formula & case & method & remark & result \\
\hline
aqueous-phase Si-N cleavage by HF + H3PO4 in Si(NHSiH3)2(OH)-NHSiH3 (SiN cluster model) & 3 extra explicit H2O, [preassociated etchant] = 1 M, associative mechanism & PBE0-D3(BJ)/SMD//B3LYP-D4 & this method missed its lab check & Gibbs energy ΔG of the 2nd intermediate (addition complex) relative to the infinitely separated reactants at 25 °C 6.0 kJ/mol \\
aqueous cleavage of the Si-O bond of SiF3-OB(OH)3⁻ (a cluster model of borosilicate glass) by HF with H3O⁺ & 3 extra explicit H2O, [preassociated etchant] = 1 M, associative mechanism & ωB97M-V/SMD//B3LYP-D4 & this method missed its lab check & Gibbs energy ΔG of the 2nd intermediate (addition complex) relative to the infinitely separated reactants at 25 °C -36.4 kJ/mol \\
HF-mediated Ga–As bond scission in the GaAs model cluster Ga(OH)2(H2O)-AsH2 in water & 1 M etchant, 3 more waters treated explicitly, bond from the metal to the incoming group forms first & ωB97M-V/C-PCM//B3LYP-D4 & this method missed its lab check; includes the metal's uptake of water; the metal may hold too few waters & ΔG(separated reactants → Int2) at 25 °C, with the bond still intact and a new ligand other than water on the metal -2.8 kJ/mol \\